crystal & space group & case & functional & remark & result \\
\hline
H-terminated Si(100)-(2×1) (one H per dimer atom) & - & etch step (*Si)2(*SiH)Si• + Cl2(g) → (*Si)2(*SiH)SiCl + Cl(g) (the dangling bond taking Cl from Cl2), 1.18 nm² cell & RPBE//r2SCAN+rVV10 & r2SCAN+rVV10 missed its lab check on barriers; other bonds change too; semilocal DFT tends to lower or remove radicals' barriers & reverse barrier from the adsorbed products 2.91 eV; overall barrier height (greatest energy of any state above any preceding one, desorption steps included) 1.34 eV \\
the aqueous conversion of [Ba(C6H6O7)(H2O)8] (distorted bicapped square antiprismatic, singlet, ligand bound by 1 alcohol OH and 1 carboxyl O, protonated at carboxyl O and coordinated alcohol O) to [Ba(C6H6O7)(H2O)7] (capped square antiprismatic, singlet, ligand bound by 2 carboxyl O, protonated at alcohol O and carboxyl O) & - & balanced by liquid water; ligand, in any protonation state: citrate & PBE0-D3(BJ)/SMD//B3LYP-D4 with no outer waters & not checked against measurements & standard-state Gibbs free energy change (25 °C) -24.9 kJ/mol \\
pristine β-Ga2O3(010) & - & C atom (in C2H5; bonded to 3 H and C) of reacted AlEt3 (split into C4H10Al (on Ga and O) and C2H5 (on Ga)), coverage 0.73 per nm² & PBEsol ΔSCF on r2SCAN+rVV10 geometries & not checked against measurements; the surface is metastable, as it has a lower form; other products may be lower & C 1s binding energy shift relative to C bonded to 3 H and C in gas-phase AlEt3 0.02 eV \\
SiClCH3* → CH3* + SiCl* on Si-terminated Mo5Si3(110) & - & - & harmonic transition-state theory on RPBE//rev-vdW-DF2 & - & log10 kf(200 °C) in s⁻¹ -4.6; log10 kf(300 °C) in s⁻¹ -1.5; log10 kf(400 °C) in s⁻¹ 0.6; common logarithm of the rate constant of the back reaction in s⁻¹ per site, at 300 °C and unit coverages 2.5 \\
bare Ti(0001) & - & ordered monolayer of the phosphonic acid C8H19O3P (R-PO(OH)2 → RPO3H* + ½ H2, R = octyl), 3.85 molecules per nm², 2 per cell & r2SCAN+rVV10 on rev-vdW-DF2 geometries & not checked against measurements; r2SCAN+rVV10's magnetism here may be an artefact; a packing with broken molecules is lower, so the layer may not last; without spin, though the layer may be magnetic & grafting energy per molecule from the vapour onto the ungrafted surface (favourable when negative) -4.71 eV \\
α-PdCl2(110) & - & reaction Pd(C2H5)* + Cl* + C2H6(g) → Pd(C2H5)2* + HCl(g) at a top Pd atom (originally bonded to 4 Cl), 1.55 nm² cell & RPBE//r2SCAN+rVV10 & not checked against measurements; a state may be metastable & ΔE_uptake of the ligand 1.60 eV \\
non-crystalline In–Ga–Zn oxide with [In]:[Ga]:[Zn] = 1:4:1 & - & O atom (bonded to 2 In and 2 Ga; 3.06 Å from the defect) at an O vacancy holding one H (charge +1; as H on metal; the missing O was bonded to 2 Ga and 1 Zn; nearest metals Ga at 1.9 Å, Ga at 1.9 Å, Zn at 2.3 Å, Zn at 3.6 Å and Zn at 3.7 Å) & r2SCAN & such values missed their lab check; a learned potential made the glass & C_Q(¹⁷O) 4.93 MHz; asymmetry parameter η of the electric field gradient tensor 0.84 \\
third transition state in the aqueous cleavage of the W-N bond of WO2(OH)-NHWO2OH (a cluster model of the oxidised surface of a nitride of W) by H3PO4 & - & 3 further explicit waters, etchant at 1 mol/L, a path on which the metal first binds the new group; at this point: W-N breaks & B3LYP-D4/C-PCM & the vibrations don't confirm a saddle & W–N distance to the leaving group 3.166 Å; absolute value of the imaginary frequency 16 1/cm \\
orthorhombic IrSi & Pnma & Bi-for-Ir substitution, chemical potentials bounded by the elemental phases or spontaneous vacancy formation, competing compounds not considered & optB86b-vdW on r2SCAN geometries & not checked against measurements & solution energy of Bi under Ir-rich conditions, relative to bulk Bi 3.82 eV; solution energy of Bi under Si-rich conditions, relative to bulk Bi 2.53 eV \\
Mg/Hf co-doped zinc-blende Al0.75Sc0.25N (8.33% Mg and 8.33% Hf, as fractions of cation sites) & - & stress-free, one quasi-random Al28Sc12Hf4Mg4N48 cell & r2SCAN+rVV10 & - & average Bader charge per Al atom 2.48 e; average Bader charge per Sc atom 1.86 e; average Bader charge per Mg atom 1.69 e; average Bader charge per Hf atom 2.28 e; average Bader charge per N atom -2.24 e \\
O2 adsorbed on fluorinated anatase TiO2(001) with 4.7 terminal F per nm² & - & coverage 0.78 per nm², intact & RPBE-D3//r2SCAN+rVV10 & not checked against measurements; the real surface's reconstruction is left out & adsorption energy, defined as E(adsorbate/surface) − E(surface) − E(free adsorbate) -0.11 eV \\
H2O2-induced oxidation in water of the In–P linkage in an In(OH)2(H2O)–PH2 cluster representing InP & - & 3 further explicit waters, etchant at 1 mol/L, multistep oxidation & DLPNO-CCSD(T)/CBS//B3LYP-D4 plus ωB97M-V/SMD solvation & this method missed its lab check; includes the metal's uptake of water; the metal may hold too few waters & G_rel of the 4th TS (2 hydrogen transfers, 25 °C, zero at separated reactants) -289.1 kJ/mol; Gibbs energy of the fourth intermediate relative to the separated reactants (with the bond whole and a new group other than water on the metal after the oxidant has split, 25 °C) -293.3 kJ/mol; Gibbs free energy of the fifth transition state (In–P bond cleavage) relative to the separated reactants at 25 °C -289.8 kJ/mol \\
amorphous Ga-Zn-O with Ga:Zn = 2:1 & - & O atom (bonded to 2 Ga and 2 Zn; 2.76 Å from the defect) at an O vacancy (charge 0; the missing O was bonded to 2 Ga and 1 Zn; nearest metals Ga at 1.4 Å, Ga at 1.6 Å, Zn at 2.4 Å, Ga at 3.1 Å and Ga at 3.3 Å) & HSE06 on r2SCAN geometries & such values missed their lab check; a learned potential made the glass & C_Q(¹⁷O) 2.54 MHz \\
oxygen vacancy in amorphous mixed Ga–Zn oxide, metal ratio Ga:Zn = 5:1 & - & 174-atom sample no. 5, Fermi level at the conduction band minimum, against ½O2 & HSE06 (relaxed in HSE06) & a learned potential made the glass; not checked against measurements; the highest saddle's energy is only estimated; corrected for the glass's own relaxation & sum of the lowest formation energy and the long-range migration barrier, charge +2 4.84 eV \\
cubic zinc monosulfide & - & Gd_Zn center & HSE06 & this method missed its lab check & upper limit of the stable charge-state range 1 e; lower limit of the stable charge states 0.00 e \\
amorphous HfO2 with 6.7 F per nm² & - & surface Hf atom (bonded to 6 O, and to Cl of the adsorbate; 3.9 Å below the adsorbate-free surface's top heavy atom) beside intact adsorbed ZrCl4, coverage 0.84 per nm² & r2SCAN+rVV10 & one small patch, and a learned potential made the glass; the surface is metastable, as it has a lower form; a bond of the surface opens & smallest bonded Hf–O distance 2.05 Å; d_max(Hf–O) 2.24 Å; interatomic distance of the Hf-Cl bond (substrate to adsorbate) 2.88 Å \\
amorphous InGaZnO4 cooled from the melt at 3 K/ps & - & Zn atom (bonded to 4 O; to 5 O without the defect; 2.51 Å from the defect) at interstitial H (charge -1; as a hydroxyl; nearest metals Zn at 2.5 Å, In at 2.5 Å, Zn at 2.5 Å, In at 2.6 Å and Zn at 2.6 Å) & r2SCAN & not checked against measurements; a learned potential made the glass; it may ionize in a larger cell; metals trap two of the electrons, and in HSE06 such forms are almost never as stable as charge +1; includes a lasting rearrangement of the glass; without the cell's charged background, about 0.2 eV higher per unit of positive charge; with the core hole its sign may differ & initial-state zinc 1s core-electron binding energy minus its mean value in the film without defects 0.27 eV; initial-state chemical shift of the Zn 1s XPS binding energy from the same atom's defect-free value 0.10 eV \\
regular Ge-Ge bond with added 2 H near the interface of GeO2 on Ge(001) & - & 1.1 Å into the Ge from interface 1 & HSE06 & one site in one model; the passivant doesn't stay bonded at the defect; its depth differs with its charge & M_tot (spin) for charge state +2 0.00 μ_B \\
amorphous In-Ga-O with In:Ga = 1:1 & - & O atom (bonded to 2 In and 1 Ga; 3.83 Å from the defect) at interstitial H (charge -1; as H on metal; nearest metals Ga at 1.8 Å, In at 1.9 Å, In at 3.0 Å, In at 3.6 Å and In at 3.7 Å) & r2SCAN & such values missed their lab check; a learned potential made the glass; usually not the lowest form at this charge; includes a lasting rearrangement of the glass & C_Q(¹⁷O) -2.54 MHz; asymmetry parameter η of the electric field gradient tensor 0.80 \\
bare wurtzite ZnO(10-10) & - & N atom (in C2H6N; bonded to 2 C, and to 2 Zn of the surface) of the adsorbed product of the step ZrCp(NMe2)3 → Zr(C5H5)(NMe2)2* + NMe2*, coverage 0.75 per nm² & r2SCAN on r2SCAN+rVV10 geometries & the product may have lower forms & net Bader charge of the nitrogen atom in the ground state -1.21 e; net Bader charge of the core-ionized nitrogen atom, core-hole charge included -1.18 e; screening electrons gained by the adsorbate with the core hole (Bader count, which overstates charge transfer) 0.35 \\
vacant N site near the junction of Si2N2O with the (001) surface of Si & - & 0.2 Å into the Si from interface 1 & TASK & one site in one model; the defect moves or rebonds away from this site; the same calculation in HSE06 missed its lab check & (+1/0) charge transition level above the Si VBM 0.36 eV \\
gaseous Sc(OH)(OiPr)2 & - & name: hydroxodiisopropoxoscandium & binary-encounter-Bethe (BEB) theory on G0W0 levels//ωB97X-D3(BJ) & not checked against measurements & electron-impact ionization rate constant (Maxwellian EEDF, Te = 2 eV) 5.6e-16 m³/s; electron-impact ionization rate constant (Maxwellian EEDF, Te = 3 eV) 4.9e-15 m³/s; electron-impact ionization rate constant (Maxwellian EEDF, Te = 5 eV) 3.4e-14 m³/s; electron-impact ionization rate constant (Maxwellian EEDF, Te = 10 eV) 1.8e-13 m³/s \\
clean Au(111) single-crystal surface & - & ordered monolayer of the carboxylic acid C12H25NO2 (R-COOH → RCOO* + ½ H2, R = 11-aminoundecyl) & optB88-vdW on rev-vdW-DF2 geometries & this kind of calculation missed its lab check; without the herringbone reconstruction & packing density with the lowest energy per molecule among 3.92, 4.58 and 5.49 5.49 molecules/nm² \\
loss of NiPr2 from gas-phase YCl2(NiPr2)⁺ to form YCl2⁺ & - & - & ωB97M-V//ωB97X-D3(BJ) & not checked against measurements & energy change on dissociation at 0 K 3.02 eV \\
loss of one H atom from adsorbed CH3CH2CH2N(CH3)CH3 to the surface, forming CH3CHCH2N(CH3)CH3* and H*, on Al-terminated Ni2Al3(10-11) & - & - & rev-vdW-DF2 & this method missed its lab check & forward activation barrier from the adsorbed reactant 0.96 eV; transition-state level on the energy profile, with the gas-phase reactant as zero -0.18 eV \\
gas-phase PH3 activation by RhH(CO)3 through oxidative addition to yield RhH2(PH2)(CO)3 & - & - & ωB97X-D3(BJ) & - & q_Hirshfeld(Rh) in the first reactant 0.07 e; P–H interatomic distance for the bond undergoing reaction in the second reactant 1.42 Å; Mayer bond order in reactant 2 of the P–H bond involved in the reaction 0.98; P Hirshfeld charge (reactant 2) 0.02 e \\
uncovered (0001) face of ruthenium & - & band of the symmetric Ru-O stretch of O bonded to three Ru (the lower in wavenumber of 2 such; one mode per cell) at the reacting site after the step RuO4 → RuO3* + O*, 1.0 nm² cell & PBEsol & the product may have lower forms & mean bond distance of the stretching bonds 1.972 Å \\
amorphous Al2O3 on amorphous In3GaZn2O8 & - & C on O's site with added H (charge +7; 0.6 Å into the amorphous In3GaZn2O8 from the interface; nearest its centre are O at 0.9 Å, H at 1.1 Å and C at 1.1 Å) in a stack & PBEsol on HSE06 geometries & atoms' shifts narrowly missed their lab check; one small model of the interface; includes a wider rearrangement of the stack; an unsure alignment; atoms move off their sites & initial-state O 1s XPS shift produced by the defect at a single atomic site 0.9 Å from its center 1.01 eV; initial-state O 1s XPS shift produced by the defect at a single atomic site 1.6 Å from its center 1.97 eV; initial-state O 1s XPS shift produced by the defect at a single atomic site 1.9 Å from its center 1.06 eV; initial-state O 1s XPS shift produced by the defect at a single atomic site 2.3 Å from its center 1.78 eV; initial-state Al 2p XPS shift produced by the defect at a single atomic site 2.6 Å from its center 1.05 eV; initial-state In 3d XPS shift produced by the defect at a single atomic site 2.8 Å from its center 0.33 eV \\
C diffusion along the Σ5 (001) twist grain boundary in fcc Ir & - & - & PBEsol & the same calculation in r2SCAN missed its lab check & ΔE_sub of C relative to the most stable C state there 0.61 eV; ΔE(C_i) relative to the most stable C state there 0.00 eV \\
HfO2:Sc,W (12.5 and 6.25 cat%, respectively) in the monoclinic P21/c phase & - & stress-free, one quasi-random Hf26Sc4W2O64 cell & HSE06 on r2SCAN+rVV10 geometries & not checked against measurements & calculated Eg (counting any defect levels) 3.73 eV \\
reaction of adsorbed Cp with adsorbed atomic O to form adsorbed cyclo[CCHCHCHCH] and adsorbed OH on Rh(100) & - & - & RPBE//rev-vdW-DF2 & - & reaction barrier referenced to the separately adsorbed reactants 1.26 eV \\
4H-carborundum & - & Al_Si-F_i pair, on the hexagonal site of Si, net spin 1 μB at charge -1 and 0 μB at charge -2 & DD-r2SCAN & one charge is never the lowest (negative U); the pair isn't bound at some charges; from an extrapolated curve; such values missed their lab check & relaxation energy in charge state -1, from the equilibrium geometry of charge state -2 0.72 eV; SHR in charge state -1, from the geometry of charge state -2 18 \\